Simulation summary

formula	symmetry	case	theory	remark	highest Γ-point phonon frequency [cm⁻¹]
CdHgZn2Se4	P3m1	-	DFT (r2SCAN)	without LO-TO splitting	226
CoB	Pnma	-0.8% biaxial strain in the (001) plane	hybrid DFT (HSE06)	without LO-TO splitting	748